Calculations on an O vacancy near the interface of amorphous Al2O3 on SnO(001) (7.6 Å into the SnO from interface 1, total charge +1, reaction: H in the O vacancy → the vacancy + H on a nearby anion) with r2SCAN+rVV10 + harmonic transition-state theory (remark: one path at one site in one model; only H's modes are counted; no tunnelling; not checked against measurements) yield a k_f,H/k_f,D at 125 °C of 1.4, a k_f,H/k_f,D at 400 °C of 1.4, a reverse-rate isotope ratio, H over D, at T = 125 °C of 5.1 and a reverse-rate isotope ratio, H over D, at T = 400 °C of 2.7.

Calculations on an O atom (bonded to 1 Ga and 3 Zn; 3.95 Å from the defect) at an O vacancy holding one H (charge +1; as H on metal; the missing O was bonded to 1 Ga and 3 Zn; nearest metals Ga at 1.8 Å, Zn at 2.1 Å, Zn at 2.6 Å, Zn at 2.8 Å and Ga at 3.2 Å) in a-Ga-Zn-O (cation ratio Ga:Zn = 1:5) with HSE06 on r2SCAN geometries (remark: such values missed their lab check; a learned potential made the glass) yield a C_Q(¹⁷O) of -2.54 MHz.